HSE06 hybrid DFT run on near-interface N_O in an a-SiO₂/a-InGaZnO₄ stack, 6.5 Å into the amorphous InGaZnO4 from interface 1, at a site bonded to 1 Ga + 1 In + 1 Zn (remark: one site in one model) finished: integrated spin density in charge state +2 = 1 μB, shortest bond length of the N atom, to O, charge state +2 = 1.334 Å, net atomic charge on the N atom from IAO population analysis, charge state +2 = -0.30 e, Hirshfeld spin moment of the N atom carrying the most spin, charge state +2 = 0.61 μB
ωB97M-V/SMD//B3LYP-D4 run on reaction in which H₂O₂ keeps its own O–O bond while splitting the Hf–O bond of Hf(OSiH₃)₂(OH)–OSiH₃ (a cluster model of hafnium silicate) in water, 3 further explicit waters, etchant at 1 mol/L, a path on which the metal first binds the new group (remark: this method missed its lab check; includes the metal's uptake of water; the metal may hold too few waters; forms with a further bridge, which can be much lower, were left out) finished: Gibbs free energy of the reactant complex relative to the separated reactants at 25 °C = -43.5 kJ mol⁻¹, free energy of TS1 (Hf–O formation with H transfer) relative to the isolated reactants at 25 °C = 2.7 kJ mol⁻¹, free energy of intermediate 1 (bond not yet cleaved, new ligand other than water bound to the metal) at 25 °C with respect to the separated reactants = -46.9 kJ mol⁻¹, ΔG‡ of TS2 (2 H transfers) measured from the separated reactants at 25 °C = -14.1 kJ mol⁻¹, ΔG(IM2) relative to isolated reactants (bond unbroken, new metal-bound group other than H₂O, T = 25 °C) = -18.7 kJ mol⁻¹, ΔG(TS3, Hf–O cleavage) vs. separated reactants at 25 °C = 9.2 kJ mol⁻¹